GGA-PBEsol predicts that HfAu2Ga in Fm-3m has a calculated density of 15.25 g/cm³, a nearest-neighbor distance averaged over all atoms of 2.832 Å, an a-axis length of 6.540 Å and an average distance from the Ga site to its 8 nearest neighbors of 2.832 Å.